At the r²SCAN with a full core hole level, an O atom (neighbours Ga at 1.95 Å (which has 5 O), Ga at 2.01 Å (5 O), In at 2.18 Å (6 O), In at 2.42 Å (5 O)) in a-InGaZnO (In:Ga:Zn = 2:2:1) (defect-free, quenched sample 5, 1 eV broadening, energy scale calibrated to ZnO's measured peak) (remark: such values missed their lab check; a learned potential made the glass) shows an onset of the O K-edge absorption (where the cross-section reaches 0.25 Mb) of 532.10 eV, a centroid of the O K-edge absorption (over 528 to 548 eV) of 538.42 eV, a peak energy of the O K-edge absorption (1st of 2 peaks) of 533.7 eV and a peak energy of the O K-edge absorption (2nd of 2 peaks) of 539.3 eV.

At the r²SCAN with a full core hole level, an O atom (neighbours Ga at 1.92 Å (which has 5 O), Zn at 1.97 Å (3 O), In at 2.30 Å (5 O), In at 2.37 Å (6 O); 3.67 Å from the defect) at an O vacancy (charge +2; the missing O was bonded to 1 In, 1 Ga and 1 Zn; nearest metals Zn at 2.3 Å, Zn at 2.8 Å, Ga at 3.0 Å, Ga at 3.0 Å and In at 3.2 Å) in a-InGaZnO₄ (cooling rate 3 K/ps) (1 eV broadening, energy scale calibrated to ZnO's measured peak) (remark: such values missed their lab check; a learned potential made the glass) shows an onset of the O K-edge absorption (where the cross-section reaches 0.25 Mb) of 532.20 eV, a centroid of the O K-edge absorption (over 528 to 548 eV) of 538.17 eV, a peak energy of the O K-edge absorption (1st of 3 peaks) of 534.3 eV, a peak energy of the O K-edge absorption (2nd of 3 peaks) of 537.6 eV and a peak energy of the O K-edge absorption (3rd of 3 peaks) of 545.5 eV.

At the r²SCAN with a full core hole level, an O atom (of a hydroxyl; neighbours Ga at 1.93 Å (which has 4 O), Ga at 1.98 Å (4 O); H at 0.975 Å; 0.98 Å from the defect) at interstitial H (charge +1; as a hydroxyl; nearest metals Ga at 2.4 Å, Ga at 2.5 Å, Zn at 2.8 Å, In at 3.4 Å and Zn at 3.5 Å) in a-InGaZnO (In:Ga:Zn = 1:3:6) (1 eV broadening, energy scale calibrated to ZnO's measured peak) (remark: such values missed their lab check; a learned potential made the glass) shows an onset of the O K-edge absorption (where the cross-section reaches 0.25 Mb) of 534.21 eV, a centroid of the O K-edge absorption (over 528 to 548 eV) of 539.39 eV, a peak energy of the O K-edge absorption (1st of 2 peaks) of 536.8 eV and a peak energy of the O K-edge absorption (2nd of 2 peaks) of 544.0 eV.

According to r²SCAN with half a core hole, an O atom (neighbours Ga at 1.88 Å (which has 4 O), Zn at 1.94 Å (4 O), Zn at 2.03 Å (5 O), In at 2.26 Å (5 O)) in a-InGaZnO (In:Ga:Zn = 1:1:2) (defect-free, quenched sample 6, 1 eV broadening, energy scale calibrated to ZnO's measured peak) (remark: such values missed their lab check; a learned potential made the glass) has an onset of the O K-edge absorption (where the cross-section reaches 0.25 Mb) of 532.02 eV, a centroid of the O K-edge absorption (over 528 to 548 eV) of 539.13 eV, a peak energy of the O K-edge absorption (1st of 4 peaks) of 535.1 eV, a peak energy of the O K-edge absorption (2nd of 4 peaks) of 536.6 eV, a peak energy of the O K-edge absorption (3rd of 4 peaks) of 538.5 eV and a peak energy of the O K-edge absorption (4th of 4 peaks) of 542.6 eV.

At the r²SCAN with a full core hole level, an O atom (neighbours Ga at 1.80 Å (which has 4 O), Ga at 1.83 Å (4 O), Ga at 2.00 Å (5 O)) in amorphous ternary oxide containing indium and gallium in a mole ratio of 1 to 5 (defect-free, quenched sample 7, 1 eV broadening, energy scale calibrated to ZnO's measured peak) (remark: such values missed their lab check; a learned potential made the glass) shows an onset of the O K-edge absorption (where the cross-section reaches 0.25 Mb) of 532.94 eV, a centroid of the O K-edge absorption (over 528 to 548 eV) of 539.07 eV, a peak energy of the O K-edge absorption (1st of 3 peaks) of 534.7 eV, a peak energy of the O K-edge absorption (2nd of 3 peaks) of 539.2 eV and a peak energy of the O K-edge absorption (3rd of 3 peaks) of 544.3 eV.

At the r²SCAN with half a core hole level, an O atom (of a hydroxyl; neighbours Zn at 2.06 Å (which has 4 O), Zn at 2.14 Å (5 O), Ga at 2.15 Å (5 O); H at 0.970 Å; 0.97 Å from the defect) at interstitial H (charge +1; as a hydroxyl; nearest metals Zn at 2.5 Å, Zn at 2.5 Å, Ga at 2.7 Å, Zn at 2.9 Å and Zn at 3.3 Å) in amorphous ternary oxide containing gallium and zinc in a mole ratio of 1 to 5 (1 eV broadening, energy scale calibrated to ZnO's measured peak) (remark: such values missed their lab check; a learned potential made the glass) shows an onset of the O K-edge absorption (where the cross-section reaches 0.25 Mb) of 533.73 eV, a centroid of the O K-edge absorption (over 528 to 548 eV) of 539.87 eV, a peak energy of the O K-edge absorption (1st of 2 peaks) of 537.2 eV and a peak energy of the O K-edge absorption (2nd of 2 peaks) of 540.7 eV.

At the r²SCAN with a full core hole level, a random O atom in amorphous In-Ga oxide (In:Ga = 2:1) (defect-free) (remark: such values missed their lab check; a learned potential made the glass) shows an onset of the O K-edge absorption (where the cross-section reaches 0.25 Mb, with 1 eV broadening, calibrated to ZnO's measured peak, mean over the 7 sites where it's bonded to 3 In) of 531.18 eV, an onset of the O K-edge absorption (where the cross-section reaches 0.25 Mb, with 1 eV broadening, calibrated to ZnO's measured peak, mean over the 18 sites where it's bonded to 3 In and 1 Ga) of 531.97 eV, an onset of the O K-edge absorption (where the cross-section reaches 0.25 Mb, with 1 eV broadening, calibrated to ZnO's measured peak, mean over the 12 sites where it's bonded to 4 In) of 531.65 eV, an onset of the O K-edge absorption (where the cross-section reaches 0.25 Mb, with 1 eV broadening, calibrated to ZnO's measured peak, mean over the 6 sites where it's bonded to 1 In and 2 Ga) of 532.44 eV, a centroid of the O K-edge absorption (over 528 to 548 eV, with 1 eV broadening, calibrated to ZnO's measured peak, mean over 64 sites) of 538.42 eV and a centroid of the O K-edge absorption (over 528 to 548 eV, with 1 eV broadening, calibrated to ZnO's measured peak, lowest of 64 sites) of 537.83 eV.

At the r²SCAN with a full core hole level, an O atom (neighbours Ga at 1.77 Å (which has 3 O), Zn at 1.98 Å (4 O), In at 2.10 Å (5 O); 3.03 Å from the defect) at an O vacancy (charge 0; the missing O was bonded to 1 In and 2 Ga; nearest metals Ga at 1.6 Å, In at 1.9 Å, Ga at 2.4 Å, Zn at 2.8 Å and In at 3.6 Å) in a-InGaZnO (In:Ga:Zn = 1:2:1) (1 eV broadening, energy scale calibrated to ZnO's measured peak) (remark: such values missed their lab check; a learned potential made the glass) shows an onset of the O K-edge absorption (where the cross-section reaches 0.25 Mb) of 531.55 eV, a centroid of the O K-edge absorption (over 528 to 548 eV) of 538.71 eV, a peak energy of the O K-edge absorption (1st of 3 peaks) of 532.9 eV, a peak energy of the O K-edge absorption (2nd of 3 peaks) of 537.6 eV and a peak energy of the O K-edge absorption (3rd of 3 peaks) of 546.7 eV.

At the r²SCAN with a full core hole level, an O atom (of a hydroxyl; neighbours In at 2.10 Å (which has 5 O), In at 2.17 Å (5 O), In at 2.27 Å (6 O); H at 0.997 Å; 1.0 Å from the defect) at interstitial H (charge +1; as a hydroxyl; nearest metals In at 2.4 Å, In at 2.5 Å, Ga at 2.6 Å, In at 2.8 Å and In at 3.0 Å) in a-InGaZnO (In:Ga:Zn = 2:1:1) (1 eV broadening, energy scale calibrated to ZnO's measured peak) (remark: such values missed their lab check; a learned potential made the glass) shows an onset of the O K-edge absorption (where the cross-section reaches 0.25 Mb) of 533.71 eV, a centroid of the O K-edge absorption (over 528 to 548 eV) of 539.45 eV, a peak energy of the O K-edge absorption (1st of 2 peaks) of 538.0 eV and a peak energy of the O K-edge absorption (2nd of 2 peaks) of 539.5 eV.

At the r²SCAN with half a core hole level, the mean spectrum of 56 random O atoms in amorphous In-Zn oxide (In:Zn = 1:2) (defect-free, 1 eV broadening, energy scale calibrated to ZnO's measured peak) (remark: such values missed their lab check; a learned potential made the glass) shows an onset of the O K-edge absorption (where the cross-section reaches 0.25 Mb) of 531.49 eV, a centroid of the O K-edge absorption (over 528 to 548 eV) of 538.56 eV, a peak energy of the O K-edge absorption (1st of 2 peaks) of 534.3 eV and a peak energy of the O K-edge absorption (2nd of 2 peaks) of 537.5 eV.

According to r²SCAN with half a core hole, an O atom (of a hydroxyl; neighbours Ga at 1.86 Å (which has 4 O), Zn at 1.97 Å (4 O); H at 0.986 Å; 0.99 Å from the defect) at interstitial H (charge +1; as a hydroxyl; nearest metals Ga at 2.4 Å, Zn at 2.4 Å, Ga at 2.7 Å, Ga at 2.7 Å and Zn at 2.9 Å) in amorphous Ga-Zn oxide (Ga:Zn = 1:1) (1 eV broadening, energy scale calibrated to ZnO's measured peak) (remark: such values missed their lab check; a learned potential made the glass; includes a lasting rearrangement of the glass) has an onset of the O K-edge absorption (where the cross-section reaches 0.25 Mb) of 534.07 eV, a centroid of the O K-edge absorption (over 528 to 548 eV) of 540.53 eV and a peak energy of the O K-edge absorption (the only peak) of 540.4 eV.

At the r²SCAN with a full core hole level, an O atom (neighbours Ga at 1.84 Å (which has 4 O), In at 2.07 Å (5 O), In at 2.16 Å (6 O)) in amorphous ternary oxide containing indium and gallium in a mole ratio of 1 to 2 (defect-free, quenched sample 7, 1 eV broadening, energy scale calibrated to ZnO's measured peak) (remark: such values missed their lab check; a learned potential made the glass) shows an onset of the O K-edge absorption (where the cross-section reaches 0.25 Mb) of 531.94 eV, a centroid of the O K-edge absorption (over 528 to 548 eV) of 538.43 eV, a peak energy of the O K-edge absorption (1st of 4 peaks) of 533.7 eV, a peak energy of the O K-edge absorption (2nd of 4 peaks) of 537.4 eV, a peak energy of the O K-edge absorption (3rd of 4 peaks) of 539.5 eV and a peak energy of the O K-edge absorption (4th of 4 peaks) of 544.5 eV.

According to r²SCAN with half a core hole, an O atom (neighbours Ga at 2.02 Å (which has 5 O), In at 2.08 Å (6 O), In at 2.14 Å (6 O), In at 2.64 Å (6 O)) in amorphous ternary oxide containing indium and gallium in a mole ratio of 3 to 1 (defect-free, quenched sample 5, 1 eV broadening, energy scale calibrated to ZnO's measured peak) (remark: such values missed their lab check; a learned potential made the glass) has an onset of the O K-edge absorption (where the cross-section reaches 0.25 Mb) of 531.21 eV, a centroid of the O K-edge absorption (over 528 to 548 eV) of 538.75 eV, a peak energy of the O K-edge absorption (1st of 3 peaks) of 533.7 eV, a peak energy of the O K-edge absorption (2nd of 3 peaks) of 537.2 eV and a peak energy of the O K-edge absorption (3rd of 3 peaks) of 540.8 eV.

At the r²SCAN with a full core hole level, an O atom (neighbours Ga at 1.89 Å (which has 3 O), In at 2.14 Å (5 O), In at 2.29 Å (5 O), In at 2.29 Å (6 O); 2.27 Å from the defect) at an O vacancy (charge 0; the missing O was bonded to 2 In and 1 Ga; nearest metals Ga at 1.5 Å, In at 1.6 Å, In at 2.3 Å, In at 3.2 Å and In at 3.5 Å) in a-InGaZnO (In:Ga:Zn = 10:1:1) (1 eV broadening, energy scale calibrated to ZnO's measured peak) (remark: such values missed their lab check; a learned potential made the glass) shows an onset of the O K-edge absorption (where the cross-section reaches 0.25 Mb) of 531.48 eV, a centroid of the O K-edge absorption (over 528 to 548 eV) of 538.43 eV, a peak energy of the O K-edge absorption (1st of 4 peaks) of 534.0 eV, a peak energy of the O K-edge absorption (2nd of 4 peaks) of 537.9 eV, a peak energy of the O K-edge absorption (3rd of 4 peaks) of 541.2 eV and a peak energy of the O K-edge absorption (4th of 4 peaks) of 544.6 eV.

According to LAK with a full core hole on r²SCAN geometries, an O atom (neighbours Ga at 1.83 Å (which has 5 O), Ga at 1.85 Å (5 O), In at 2.35 Å (7 O)) in amorphous In-Ga-Zn oxide (In:Ga:Zn = 1:4:1) (defect-free, quenched sample 5, 1 eV broadening, energy scale calibrated to ZnO's measured peak) (remark: such values missed their lab check; a learned potential made the glass) has an onset of the O K-edge absorption (where the cross-section reaches 0.25 Mb) of 532.30 eV, a centroid of the O K-edge absorption (over 528 to 548 eV) of 538.86 eV, a peak energy of the O K-edge absorption (1st of 4 peaks) of 533.8 eV, a peak energy of the O K-edge absorption (2nd of 4 peaks) of 536.3 eV, a peak energy of the O K-edge absorption (3rd of 4 peaks) of 538.2 eV and a peak energy of the O K-edge absorption (4th of 4 peaks) of 546.7 eV.

According to r²SCAN with a full core hole, an O atom (neighbours Ga at 1.85 Å (which has 4 O), Ga at 1.86 Å (5 O), Ga at 1.92 Å (5 O)) in amorphous ternary oxide containing gallium and zinc in a mole ratio of 5 to 1 (defect-free, quenched sample 5, 1 eV broadening, energy scale calibrated to ZnO's measured peak) (remark: such values missed their lab check; a learned potential made the glass) has an onset of the O K-edge absorption (where the cross-section reaches 0.25 Mb) of 532.84 eV, a centroid of the O K-edge absorption (over 528 to 548 eV) of 539.34 eV, a peak energy of the O K-edge absorption (1st of 4 peaks) of 534.2 eV, a peak energy of the O K-edge absorption (2nd of 4 peaks) of 537.7 eV, a peak energy of the O K-edge absorption (3rd of 4 peaks) of 540.9 eV and a peak energy of the O K-edge absorption (4th of 4 peaks) of 542.5 eV.

According to r²SCAN with half a core hole, a random O atom in a-InGaZnO (In:Ga:Zn = 4:1:1) (defect-free) (remark: such values missed their lab check; a learned potential made the glass) has an onset of the O K-edge absorption (where the cross-section reaches 0.25 Mb, with 1 eV broadening, calibrated to ZnO's measured peak, mean over the 3 sites where it's bonded to 2 In and 2 Zn) of 531.96 eV, an onset of the O K-edge absorption (where the cross-section reaches 0.25 Mb, with 1 eV broadening, calibrated to ZnO's measured peak, mean over the 6 sites where it's bonded to 3 In) of 531.04 eV, an onset of the O K-edge absorption (where the cross-section reaches 0.25 Mb, with 1 eV broadening, calibrated to ZnO's measured peak, mean over the 4 sites where it's bonded to 3 In and 1 Ga) of 531.95 eV, an onset of the O K-edge absorption (where the cross-section reaches 0.25 Mb, with 1 eV broadening, calibrated to ZnO's measured peak, mean over the 12 sites where it's bonded to 3 In and 1 Zn) of 531.55 eV, an onset of the O K-edge absorption (where the cross-section reaches 0.25 Mb, with 1 eV broadening, calibrated to ZnO's measured peak, mean over the 8 sites where it's bonded to 4 In) of 531.32 eV and an onset of the O K-edge absorption (where the cross-section reaches 0.25 Mb, with 1 eV broadening, calibrated to ZnO's measured peak, mean over the 3 sites where it's bonded to 1 In, 1 Ga and 1 Zn) of 532.17 eV.

At the LAK with a full core hole on r²SCAN geometries level, an O atom (of a hydroxyl; neighbours Zn at 2.17 Å (which has 5 O), In at 2.19 Å (5 O), In at 2.34 Å (6 O); H at 0.969 Å; 0.97 Å from the defect) at interstitial H (charge +1; as a hydroxyl; nearest metals Zn at 2.5 Å, In at 2.6 Å, In at 2.6 Å, In at 3.0 Å and Zn at 3.2 Å) in amorphous ternary oxide containing indium and zinc in a mole ratio of 5 to 1 (1 eV broadening, energy scale calibrated to ZnO's measured peak) (remark: such values missed their lab check; a learned potential made the glass) shows an onset of the O K-edge absorption (where the cross-section reaches 0.25 Mb) of 532.90 eV, a centroid of the O K-edge absorption (over 528 to 548 eV) of 538.67 eV, a peak energy of the O K-edge absorption (1st of 3 peaks) of 534.9 eV, a peak energy of the O K-edge absorption (2nd of 3 peaks) of 536.9 eV and a peak energy of the O K-edge absorption (3rd of 3 peaks) of 540.5 eV.

At the LAK with a full core hole on r²SCAN geometries level, an O atom (neighbours Ga at 1.85 Å (which has 4 O), Ga at 1.87 Å (4 O), Ga at 1.97 Å (5 O)) (the higher in binding energy of 2 such) in amorphous ternary oxide containing gallium and zinc in a mole ratio of 2 to 1 (defect-free, quenched sample 3, 1 eV broadening, energy scale calibrated to ZnO's measured peak) (remark: such values missed their lab check; a learned potential made the glass) shows an onset of the O K-edge absorption (where the cross-section reaches 0.25 Mb) of 533.13 eV, a centroid of the O K-edge absorption (over 528 to 548 eV) of 538.58 eV, a peak energy of the O K-edge absorption (1st of 2 peaks) of 535.3 eV and a peak energy of the O K-edge absorption (2nd of 2 peaks) of 538.3 eV.

At the r²SCAN with a full core hole level, an O atom (of a hydroxyl; neighbours Ga at 1.89 Å (which has 5 O), Zn at 1.93 Å (4 O); H at 0.995 Å; 0.99 Å from the defect) at interstitial H (charge +1; as a hydroxyl; nearest metals Ga at 2.3 Å, Zn at 2.4 Å, Ga at 2.8 Å, In at 3.1 Å and Zn at 3.2 Å) in a-InGaZnO (In:Ga:Zn = 4:2:3) (1 eV broadening, energy scale calibrated to ZnO's measured peak) (remark: such values missed their lab check; a learned potential made the glass) shows an onset of the O K-edge absorption (where the cross-section reaches 0.25 Mb) of 533.94 eV, a centroid of the O K-edge absorption (over 528 to 548 eV) of 539.38 eV and a peak energy of the O K-edge absorption (the only peak) of 538.9 eV.

At the r²SCAN with a full core hole level, an O atom (neighbours Ga at 1.84 Å (which has 4 O), Ga at 1.91 Å (5 O), In at 2.22 Å (5 O); 2.49 Å from the defect) at an O vacancy (charge 0; the missing O was bonded to 1 In and 2 Ga; nearest metals Ga at 1.5 Å, In at 1.9 Å, Ga at 2.4 Å, Ga at 3.3 Å and Ga at 3.7 Å) in a-InGaZnO (In:Ga:Zn = 2:3:1) (1 eV broadening, energy scale calibrated to ZnO's measured peak) (remark: such values missed their lab check; a learned potential made the glass) shows an onset of the O K-edge absorption (where the cross-section reaches 0.25 Mb) of 531.95 eV, a centroid of the O K-edge absorption (over 528 to 548 eV) of 538.50 eV, a peak energy of the O K-edge absorption (1st of 3 peaks) of 533.7 eV, a peak energy of the O K-edge absorption (2nd of 3 peaks) of 536.0 eV and a peak energy of the O K-edge absorption (3rd of 3 peaks) of 539.3 eV.

At the r²SCAN with half a core hole level, an O atom (neighbours Ga at 1.84 Å (which has 4 O), In at 2.17 Å (6 O), In at 2.19 Å (6 O)) in a-InGaZnO (In:Ga:Zn = 3:1:1) (defect-free, quenched sample 8, 1 eV broadening, energy scale calibrated to ZnO's measured peak) (remark: such values missed their lab check; a learned potential made the glass) shows an onset of the O K-edge absorption (where the cross-section reaches 0.25 Mb) of 532.21 eV, a centroid of the O K-edge absorption (over 528 to 548 eV) of 538.28 eV, a peak energy of the O K-edge absorption (1st of 2 peaks) of 534.4 eV and a peak energy of the O K-edge absorption (2nd of 2 peaks) of 537.7 eV.

At the r²SCAN with a full core hole level, an O atom (neighbours Zn at 1.95 Å (which has 4 O), Zn at 2.00 Å (4 O), Zn at 2.02 Å (4 O), In at 2.13 Å (5 O)) in amorphous ternary oxide containing indium and zinc in a mole ratio of 1 to 1 (defect-free, quenched sample 7, 1 eV broadening, energy scale calibrated to ZnO's measured peak) (remark: such values missed their lab check; a learned potential made the glass) shows an onset of the O K-edge absorption (where the cross-section reaches 0.25 Mb) of 532.03 eV, a centroid of the O K-edge absorption (over 528 to 548 eV) of 538.67 eV, a peak energy of the O K-edge absorption (1st of 2 peaks) of 534.1 eV and a peak energy of the O K-edge absorption (2nd of 2 peaks) of 544.2 eV.

At the LAK with a full core hole on r²SCAN geometries level, an O atom (neighbours Zn at 1.91 Å (which has 4 O), Zn at 1.94 Å (4 O), Zn at 1.96 Å (4 O), Ga at 2.05 Å (4 O)) in amorphous ternary oxide containing gallium and zinc in a mole ratio of 1 to 2 (defect-free, quenched sample 7, 1 eV broadening, energy scale calibrated to ZnO's measured peak) (remark: such values missed their lab check; a learned potential made the glass) shows an onset of the O K-edge absorption (where the cross-section reaches 0.25 Mb) of 532.50 eV, a centroid of the O K-edge absorption (over 528 to 548 eV) of 538.59 eV, a peak energy of the O K-edge absorption (1st of 2 peaks) of 534.7 eV and a peak energy of the O K-edge absorption (2nd of 2 peaks) of 543.0 eV.

According to r²SCAN with half a core hole, an O atom (neighbours Ga at 1.91 Å (which has 5 O), Zn at 1.93 Å (4 O), Zn at 1.97 Å (5 O)) in a-InGaZnO (In:Ga:Zn = 2:1:2) (defect-free, quenched sample 6, 1 eV broadening, energy scale calibrated to ZnO's measured peak) (remark: such values missed their lab check; a learned potential made the glass) has an onset of the O K-edge absorption (where the cross-section reaches 0.25 Mb) of 531.56 eV, a centroid of the O K-edge absorption (over 528 to 548 eV) of 538.73 eV, a peak energy of the O K-edge absorption (1st of 2 peaks) of 534.9 eV and a peak energy of the O K-edge absorption (2nd of 2 peaks) of 543.4 eV.

According to r²SCAN with a full core hole, an O atom (neighbours Ga at 1.88 Å (which has 5 O), Ga at 1.89 Å (4 O), Ga at 1.95 Å (4 O); 2.91 Å from the defect) at an O vacancy (charge 0; the missing O was bonded to 3 Ga; nearest metals Ga at 2.1 Å, Ga at 2.1 Å, Ga at 2.3 Å, Ga at 3.0 Å and Ga at 3.2 Å) in amorphous Ga₂O₃ (1 eV broadening, energy scale calibrated to ZnO's measured peak) (remark: such values missed their lab check; a learned potential made the glass) has an onset of the O K-edge absorption (where the cross-section reaches 0.25 Mb) of 533.29 eV, a centroid of the O K-edge absorption (over 528 to 548 eV) of 538.50 eV, a peak energy of the O K-edge absorption (1st of 2 peaks) of 535.7 eV and a peak energy of the O K-edge absorption (2nd of 2 peaks) of 543.1 eV.

At the r²SCAN with half a core hole level, a random O atom in a-InGaZnO (In:Ga:Zn = 2:1:3) (defect-free) (remark: such values missed their lab check; a learned potential made the glass) shows an onset of the O K-edge absorption (where the cross-section reaches 0.25 Mb, with 1 eV broadening, calibrated to ZnO's measured peak, mean over 56 sites) of 531.92 eV, an onset of the O K-edge absorption (where the cross-section reaches 0.25 Mb, with 1 eV broadening, calibrated to ZnO's measured peak, lowest of 56 sites) of 530.88 eV, an onset of the O K-edge absorption (where the cross-section reaches 0.25 Mb, with 1 eV broadening, calibrated to ZnO's measured peak, highest of 56 sites) of 532.85 eV, a scatter (1σ) of the onset of the O K-edge absorption (over 56 sites) of 0.50 eV, an onset of the O K-edge absorption (where the cross-section reaches 0.25 Mb, with 1 eV broadening, calibrated to ZnO's measured peak, mean over the 3 sites where it's bonded to 1 Ga and 2 Zn) of 532.22 eV and an onset of the O K-edge absorption (where the cross-section reaches 0.25 Mb, with 1 eV broadening, calibrated to ZnO's measured peak, mean over the 3 sites where it's bonded to 1 Ga and 3 Zn) of 532.53 eV.

According to r²SCAN with a full core hole, an O atom (of a hydroxyl; neighbours Zn at 2.08 Å (which has 5 O), In at 2.16 Å (6 O); H at 0.976 Å; 0.98 Å from the defect) at interstitial H (charge +1; as a hydroxyl; nearest metals In at 2.4 Å, In at 2.4 Å, Ga at 2.4 Å, Zn at 2.6 Å and Zn at 3.2 Å) in a-InGaZnO (In:Ga:Zn = 3:1:2) (1 eV broadening, energy scale calibrated to ZnO's measured peak) (remark: such values missed their lab check; a learned potential made the glass) has an onset of the O K-edge absorption (where the cross-section reaches 0.25 Mb) of 533.09 eV, a centroid of the O K-edge absorption (over 528 to 548 eV) of 539.11 eV, a peak energy of the O K-edge absorption (1st of 2 peaks) of 535.7 eV and a peak energy of the O K-edge absorption (2nd of 2 peaks) of 540.3 eV.

At the r²SCAN with a full core hole level, an O atom (neighbours In at 2.07 Å (which has 5 O), In at 2.08 Å (5 O), In at 2.11 Å (4 O)) in amorphous In₂O₃ (defect-free, quenched sample 7, 1 eV broadening, energy scale calibrated to ZnO's measured peak) (remark: such values missed their lab check; a learned potential made the glass) shows an onset of the O K-edge absorption (where the cross-section reaches 0.25 Mb) of 531.33 eV, a centroid of the O K-edge absorption (over 528 to 548 eV) of 538.60 eV, a peak energy of the O K-edge absorption (1st of 4 peaks) of 533.2 eV, a peak energy of the O K-edge absorption (2nd of 4 peaks) of 536.1 eV, a peak energy of the O K-edge absorption (3rd of 4 peaks) of 540.1 eV and a peak energy of the O K-edge absorption (4th of 4 peaks) of 546.1 eV.

According to LAK with a full core hole on r²SCAN geometries, an O atom (neighbours Ga at 2.09 Å (which has 5 O), In at 2.13 Å (5 O), In at 2.25 Å (5 O), In at 2.51 Å (6 O)) in amorphous ternary oxide containing indium and gallium in a mole ratio of 1 to 1 (defect-free, quenched sample 8, 1 eV broadening, energy scale calibrated to ZnO's measured peak) (remark: such values missed their lab check; a learned potential made the glass) has an onset of the O K-edge absorption (where the cross-section reaches 0.25 Mb) of 531.22 eV, a centroid of the O K-edge absorption (over 528 to 548 eV) of 538.05 eV, a peak energy of the O K-edge absorption (1st of 2 peaks) of 534.0 eV and a peak energy of the O K-edge absorption (2nd of 2 peaks) of 537.5 eV.